Computed values

Al3Hf (space group #139), TiAl3-type (D0_22), 0.2 at.% Al-rich; r2SCAN + dilute-defect thermodynamics (remark: this method missed its lab check on diffusion in compounds; a lower path may exist); effective activation energy at 300 °C of diffusion by the Hf interstitial, formation plus migration (in the basal plane) 5.07 eV